Computed values

cubic In2O3 (Ia-3) doped with 1.9×10²¹ cm⁻³ B (6.25% of the In sites), periodic array of neutral dopants, site beside 6 O, at the undoped r2SCAN lattice, a competing form, moved to the site beside 6 O, site symmetry 3 | r2SCAN meta-GGA (remark: not checked against measurements) | energy relative to the preferred form with site symmetry 1: 0.26 eV | mean nearest-neighbor distance of B: 2.210 Å | shortest nearest-neighbor distance of B: 1.410 Å | longest nearest-neighbor distance of B: 3.010 Å | displacement of B from the lattice site: 1.04 Å
MgZnO2 (Pmc21) with Mo replacing 6.25% of the Zn atoms, i.e. 1.3×10²¹ Mo atoms per cm³, ordered alloy, periodic array of neutral dopants, at the undoped r2SCAN lattice, lowest competing form, site symmetry 1 | r2SCAN meta-GGA (remark: not checked against measurements) | energy relative to the preferred form with site symmetry 1: 0.04 eV | mean nearest-neighbor distance of Mo: 2.063 Å | shortest nearest-neighbor distance of Mo: 2.000 Å | longest nearest-neighbor distance of Mo: 2.128 Å | displacement of Mo from the lattice site: 0.38 Å | magnetic moment per dopant: 3.01 μB